DFT results

According to r2SCAN meta-GGA, NbTiV₄ (space group #216) has a formation energy from the elements of 0.02 eV atom⁻¹.

At the HSE06 hybrid DFT level, CdCl₆HgRb₂ (space group #87) shows a calculated E_gap of 2.33 eV.